nickeline (nickel arsenide), at p = 10 GPa
functional: PET-OMat-S (machine-learned potential)
minimum optical phonon frequency ω_min at the Γ point (imaginary modes negative): 150.6 1/cm

TaVSi2 (No. 25)
functional: MACE-MPA-0 (machine-learned potential)
remark: doubtful: it relaxed to a cell whose proportions differ from the given one's by over 8%
minimum optical phonon frequency ω_min at the Γ point (imaginary modes negative): 139.1 1/cm

Cd2AsCl (No. 160)
functional: PBEsol
minimum optical phonon frequency ω_min at the Γ point (imaginary modes negative): 28.11 1/cm

Al2PN (P-4m2)
functional: PBE
minimum optical phonon frequency ω_min at the Γ point (imaginary modes negative): 211.7 1/cm

WMg (No. 65)
functional: PBEsol
minimum optical phonon frequency ω_min at the Γ point (imaginary modes negative): 110.1 1/cm

AuPt7 (No. 225)
functional: EAM (force field)
minimum optical phonon frequency ω_min at the Γ point (imaginary modes negative): 61.46 1/cm

cubic boron phosphide, biaxially strained by +2.4% in the (001) plane
functional: PBE
minimum optical phonon frequency ω_min at the Γ point (imaginary modes negative): 766.9 1/cm
⟨ε_∞⟩: 9.242
experiment: unstrained BP (zincblende, F-43m): electronic permittivity = 8.6

InAlO3 (P63/mmc), +1% biaxial strain in the (10-10) plane
functional: PET-OMAD-S (machine-learned potential)
minimum optical phonon frequency ω_min at the Γ point (imaginary modes negative): 89.68 1/cm

perovskite-type Rh3LaB, uniaxial [001] strain of +0.75%
functional: MACE-MPA-0 (machine-learned potential)
minimum optical phonon frequency ω_min at the Γ point (imaginary modes negative): 98.65 1/cm

tetragonal BaTiO3 (P4mm), +1.6% biaxial strain in the (100) plane
functional: PET-OMAD-S (machine-learned potential)
minimum optical phonon frequency ω_min at the Γ point (imaginary modes negative): -193.4 1/cm

ordered Hf0.5Zr0.5O2 (No. 115), at p = 8 GPa
functional: PBEsol
minimum optical phonon frequency ω_min at the Γ point (imaginary modes negative): 128.5 1/cm

Mg3SSe2 (I-4m2)
functional: SevenNet-0 (machine-learned potential)
minimum optical phonon frequency ω_min at the Γ point (imaginary modes negative): 72.94 1/cm

ordered KCl0.5Br0.5 (No. 12), +6.75% shear, axes [100] and [010]
functional: PBEsol
minimum optical phonon frequency ω_min at the Γ point (imaginary modes negative): 55.30 1/cm
⟨ε_∞⟩: 2.506
directionally averaged long-wavelength refractive index: 1.583

MoSeTe (P-6m2)
functional: PET-OMat-S+D3(BJ) (machine-learned potential)
minimum optical phonon frequency ω_min at the Γ point (imaginary modes negative): 27.59 1/cm

ordered In0.5Ga0.5P0.5As0.5 (No. 156), biaxially strained by +2.4% in the (0001) plane
functional: LDA
minimum optical phonon frequency ω_min at the Γ point (imaginary modes negative): 53.15 1/cm

LiCs5S6 (No. 38)
functional: SevenNet-0+D3(BJ) (machine-learned potential)
remark: doubtful: it relaxed to a cell whose proportions differ from the given one's by over 8%
minimum optical phonon frequency ω_min at the Γ point (imaginary modes negative): -84.94 1/cm

Na3Cl2Br (No. 187)
functional: PW91
minimum optical phonon frequency ω_min at the Γ point (imaginary modes negative): 18.96 1/cm

AlBN2 (P3m1), -4.5% biaxial strain in the (0001) plane
functional: PBEsol
minimum optical phonon frequency ω_min at the Γ point (imaginary modes negative): 293.8 1/cm
⟨ε_∞⟩: 5.024

BaCaCd2Si2 (Pmm2)
functional: PET-MAD-S 1.6 (machine-learned potential)
minimum optical phonon frequency ω_min at the Γ point (imaginary modes negative): 60.71 1/cm

MgAl2O4 spinel (Fd-3m), -1.5% biaxial strain in the (001) plane
functional: PBEsol
minimum optical phonon frequency ω_min at the Γ point (imaginary modes negative): 250.3 1/cm
⟨ε_∞⟩: 3.074
directionally averaged long-wavelength refractive index: 1.753
signed birefringence (n_ε − n_ω): 0.006
experiment: unstrained MgAl2O4 (Fd-3m): electronic permittivity = 2.95 (square of refractive index, labelled sodium D line), refractive index = 1.72 (mean index)

chalcopyrite copper gallium diselenide (No. 122)
functional: PET-OMAD-S (machine-learned potential)
minimum optical phonon frequency ω_min at the Γ point (imaginary modes negative): 59.93 1/cm

cadmium carbonate (No. 167), using the MgCO3 cell parameters
functional: PBE
minimum optical phonon frequency ω_min at the Γ point (imaginary modes negative): -131.8 1/cm
⟨ε_∞⟩: 3.424
directionally averaged long-wavelength refractive index: 1.851
signed birefringence (n_ε − n_ω): -0.241
experiment: unstrained CdCO3 (calcite type, R-3c): refractive index = 1.607 (at 589 nm, along c)

Ce2SnO6 (P-3m1)
functional: PBEsol
minimum optical phonon frequency ω_min at the Γ point (imaginary modes negative): 98.02 1/cm
⟨ε_∞⟩: 7.593
directionally averaged long-wavelength refractive index: 2.756

GeSi2N4 (No. 74)
functional: SevenNet-0 (machine-learned potential)
minimum optical phonon frequency ω_min at the Γ point (imaginary modes negative): 169.1 1/cm